Computed values

Compound  System  Functional  Remark  Result
fluorinated (110) face of rutile-phase SnO2 carrying 4.7 terminal and 4.7 bridging fluorine atoms per square nanometer  Mo atom (in Cl2MoO2; bonded to 2 O and 2 Cl, and to 2 F of the surface) of reacted MoO2Cl2 (turned into Cl2FMoO2 (with F from the slab, on F and Sn)), surface concentration Γ = 0.78 nm⁻²  r2SCAN+rVV10  other products may be lower  shortest Mo–O bond 1.65 Å; longest Mo–O bond length 1.86 Å; shortest Mo–Cl bond 2.29 Å; longest Mo–Cl bond length 2.31 Å; distance from Mo to the nearest surface F atom 1.90 Å; maximum bond length r_max(Mo–F_surf) 2.51 Å
SiO2(101) (α-cristobalite, single SiOH: 4.9 nm⁻²)  Mo atom (in Cl3HMoO2; bonded to 2 O and 3 Cl, and to O of the surface) of the adsorbed product of the step O-MoCl4* + H2O2 → O-MoCl3(OOH)* + HCl (earlier: MoCl5 binds at O-H and loses Cl as HCl), surface concentration Γ = 0.61 nm⁻²  r2SCAN+rVV10  the product may have lower forms  shortest Mo–O bond 1.90 Å; longest Mo–O bond length 2.18 Å; shortest Mo–Cl bond 2.26 Å; longest Mo–Cl bond length 2.44 Å; d(Mo–O_surf) 1.83 Å; height above the topmost non-hydrogen atom of the adsorbate-free surface 1.4 Å